{"formula": "Ca5Y3Mn3Ti5O24", "sg": "P1", "xc": "r²SCAN+U", "occupation n_4d per Y atom": 1.2, "VBM-referenced center of mass of the occupied Y 4d partial DOS [eV]": -4.37, "occupation n_3d per Mn atom": 4.9, "VBM-referenced center of mass of the occupied Mn 3d partial DOS [eV]": -4.20, "occupation n_3d per Ti atom": 1.9, "VBM-referenced center of mass of the occupied Ti 3d partial DOS [eV]": -4.89}
{"formula": "Cs2K2Au2O (cesium potassium gold oxide)", "sg": "C2/m", "xc": "r²SCAN shifted to the HSE06 gap", "refractive index (589 nm, nearly ⊥ bc plane)": 2.27, "real part of the refractive index for E ∥ b at 589 nm": 2.46, "589 nm refractive index for polarization 5° off the c-axis": 2.48}
{"formula": "C11H9N3", "sg": "P-1", "xc": "r²SCAN+rVV10", "occupation n_2p per C atom": 2.7, "VBM-referenced center of mass of the occupied C 2p partial DOS [eV]": -5.51, "occupation n_1s per H atom": 0.7, "VBM-referenced center of mass of the occupied H 1s partial DOS [eV]": -6.13, "occupation n_2p per N atom": 3.4, "VBM-referenced center of mass of the occupied N 2p partial DOS [eV]": -4.05}
{"formula": "Rb5Ce2Cl12", "sg": "C2/m", "xc": "r²SCAN+U", "occupied Cl 3p band center relative to the Fermi level [eV]": -2.02}
{"formula": "Sm6US12 (samarium uranium sulfide)", "sg": "R-3", "xc": "r²SCAN+rVV10", "density-of-states mass of conduction electrons [m_e]": 20, "NC (300 K) [cm^-3]": 2.3e+21, "energy difference between the first and second conduction bands [eV]": 0.33, "hole effective mass [m_e]": 3.9, "m*_DOS,h [m_e]": 9.2, "effective density of states in the valence band at 300 K [cm^-3]": 7e+20}
{"formula": "Ba3SrU2O9 (barium strontium uranium oxide)", "sg": "C2", "xc": "r²SCAN+U", "elastic stiffness constant C44 [GPa]": 49.4, "elastic stiffness constant C55 [GPa]": 44.1, "elastic stiffness constant C66 [GPa]": 40.3, "elastic stiffness constant C15 [GPa]": -4.7, "elastic stiffness constant C25 [GPa]": -5.7, "elastic stiffness constant C35 [GPa]": -1.5}
{"formula": "Mg-Ga-Sn compound Mg7Ga5Sn", "sg": "Imm2", "xc": "DFT-r2SCAN", "imaginary part of the interband dielectric function at 0.5 eV": 204, "imaginary part of the interband dielectric function at 0.75 eV": 118, "imaginary part of the interband dielectric function at 1 eV": 88, "imaginary part of the interband dielectric function at 1.25 eV": 58, "imaginary part of the interband dielectric function at 1.5 eV": 39, "imaginary part of the interband dielectric function at 2 eV": 20}
{"formula": "Ca3SbP", "sg": "Pmmn", "xc": "r²SCAN+rVV10", "∂Eg/∂p [meV/GPa]": -29.0, "computed hydrostatic deformation potential of the gap (dE_g/dlnV) [eV]": 1.30, "computed dE_g^dir/d ln V [eV]": 1.30, "B [GPa]": 45.0}
{"formula": "Fe-Co compound Fe3Co", "sg": "Cmcm", "xc": "DFT-r2SCAN", "occupation n_3d per Fe atom": 6.8, "occupied Fe 3d band center relative to the Fermi level [eV]": -2.52, "occupation n_3d per Co atom": 7.8, "occupied Co 3d band center relative to the Fermi level [eV]": -2.59}
{"formula": "CsP7 (cesium phosphide)", "sg": "Pbcm", "xc": "r²SCAN+rVV10", "heat of formation [eV/atom]": -0.26}
{"formula": "La2Cu2Ge3 (lanthanum copper germanide)", "sg": "Cmcm", "xc": "DFT-r2SCAN", "ρλ along the worst axis [×10⁻¹⁶ Ω m²]": 122}
{"formula": "Ce-Pt-Bi compound Ce3Pt3Bi4", "sg": "I-43d", "xc": "r²SCAN+rVV10", "total magnetic moment per atom [Bohr magnetons per atom]": 0.00}